DFT results

When P diffusion along the coincidence-site-lattice interface between Cu(111) and Ta-terminated WC-structured TaN(0001) (4:3 lattice match, 30° rotation, strains of -0.6% and -0.6% in TaN) is calculated with r2SCAN (remark: this method missed its lab check; an idealized interface), the E(substitutional P) − E(most stable P state there) is 0.00 eV, the energy of the P_Cu–v_Cu pair above the most favourable P configuration there is 0.01 eV and the E(P interstitial or interstitialcy) − E(most stable P state there) is 0.37 eV.

We ran PBEsol on P diffusion along the (11-24)[1-100] symmetric tilt grain boundary in hcp Ru (remark: the same calculation in r2SCAN missed its lab check) and found that its E(substitutional P) − E(most stable P state there) is 0.32 eV, its energy of the P_Ru–v_Ru pair above the most favourable P configuration there is 1.70 eV and its E(P interstitial or interstitialcy) − E(most stable P state there) is 0.00 eV.